DFT results

We ran HISS on Cd2Zn3SSe4 (C2) and found that its calculated lowest direct band-gap energy E_dir is 2.462 eV and its hole effective mass (harmonic mean over directions) is 0.319 mₑ.
We ran r2SCAN+SOC on CdIn₂SnO₆ (R3) and found that its calculated largest spacing between adjacent energy levels near the Fermi level is 1.590 eV and its calculated HOMO-LUMO gap is 1.590 eV.
We ran r2SCAN on Cd_Si in zinc silicate (Zn₂SiO₄) (I4̄2d) (substitution level 1/4) and found that its substitution energy E_sub is 10.22 eV.
When an isolated sheet of In₈Te₂Se₃S₃ (Cm) (number of layers: 2) is calculated with HISS (remark: doubtful), the ionisation energy is 6.03 eV.
We ran HSE06 on W_Hf in HfNb₄MoN₆ (R3) (substitution level 1/4) and found that its average DOS within approximately ±0.4 eV of the Fermi level is 0.086 states/eV per atom.
When a neutral Hg vacancy in Cd2HgZnS4 (P1) (32-atom cell) is calculated with PBEsol (remark: doubtful: the moment doesn't fit the electron count, so bands are partly filled on this k-mesh), the cell spin magnetic moment is 0.746 μB and the largest on-site spin moment is 0.079 μB.
When Br_Te (site 1 of 3) in a sheet of Pt₄S₂Se₃Te₃ (substitution level 1/6) is calculated with rVV10, the substitution energy E_sub is -0.16 eV.
We ran v2-sregTM on the (001) surface of CoSe2 (Fd-3m) (4.8 Å film) and found that its average DOS within approximately ±0.2 eV of the Fermi level is 0.748 states/eV per atom.
We ran optPBE-vdW on the TiNbC(112̄0) surface (R3m) (t_film = 7.7 Å) and found that its calculated band gap is 0.00 eV.
We ran r2SCAN on the (100) surface of ZrTa2N (P4/nmm) (6.6 Å film) and found that its E_vac − EF is 3.65 eV.
We ran HSE06 on Vac_Se[0] (6-fold site) in lanthanum(III) selenide (La₂Se₃) (P2₁/m) (in the selenium-rich limit, using a cell of 30 atoms) (remark: doubtful: it includes the strain energy of another functional's geometry) and found that its energy of formation is 3.37 eV.
When a neutral Zn-on-Y antisite (next to 6 Ga and 1 Zn) in Y4ZnGa3 (Pmm2) (32-atom cell, from the pure elements) is calculated with r2SCAN, the energy of formation is 2.11 eV.